Simulation summary

formula, space group, case, method, remark, result
Cu2HgSnS2Se2, Fmm2, -, optPBE-vdW, doubtful: the gap is so narrow that the bands may be crossed or inverted, theoretical band-gap energy 0.02 eV
orthorhombic ZnIn5, Cmmm, -, PBEsol, -, mean atomic volume 23.8 Å³ per atom
natrochalcite-type RbH3Cu2S2O10, -, -, SevenNet-0 (machine-learned potential), not the ground state; without LO-TO splitting, top zone-centre optical mode 3554 cm^-1
orthorhombic Cd2SnSeTe2, Immm, -, r2SCAN, -, DOS within ~0.2 eV of EF 0.228 states/eV per atom
cubic FeCo2Ga, Fm-3m, at p = 6 GPa, WC, -, DOS within ~0.2 eV of EF 0.282 states/eV per atom; average Fermi velocity 5.984 10⁵ m/s; spin polarization near the Fermi level 52.71 %; largest single-site spin moment (m_max) 2.722 μB
AlVCl4I2, C2/m, on the lattice of VCrCl4I2, r2SCAN+rVV10, -, mean NN distance 2.428 Å; average Al-site bond length (4 nearest neighbors) 2.316 Å
rhombohedral Na2CdSnCl6, R3, -, rMGGAC, -, mh* (harmonic average over directions) 1.670 m₀
CuAgHgSnTe4, I-4, +2.25% biaxial strain in the (001) plane, r2SCAN, -, strain energy Es 7.115 meV/atom; average of the two in-plane principal stresses (tension taken as positive) 1.627 GPa
trigonal CdZn2S3, P3m1, -, HSE06, -, formation enthalpy -0.85 eV/atom
Gd2MoO2, I4/mmm, -, r2SCAN-L, -, net magnetic moment μ 3.58 Bohr magnetons per atom
tetragonal CrSb2O6, P42/mnm, -, PBEsol, -, net magnetic moment μ 0.31 Bohr magnetons per atom
Ti6CuRhPt4, Pmmm, -, HSE06, -, DOS within ~0.4 eV of EF 0.751 states/eV per atom
Ba2PbAl, R3m, -, PBEsol, -, formation enthalpy -0.29 eV/atom
rhombohedral Ti3NiTe6, R-3, -, PET-OMat-S (machine-learned potential), -, formation enthalpy -0.61 eV/atom
Fe2GaC, P-6m2, -1% biaxial strain in the (10-10) plane, PET-OMat-S (machine-learned potential), -, mean atomic volume 10.6 Å³ per atom
Fe6BSi2, P-62m, +3% biaxial strain in the (0001) plane, PBEsol, -, DOS within ~0.2 eV of EF 0.697 states/eV per atom; spin polarization near the Fermi level -36.54 %; largest single-site spin moment (m_max) 2.114 μB; strain energy Es 18.58 meV/atom; average of the two in-plane principal stresses (tension taken as positive) 9.052 GPa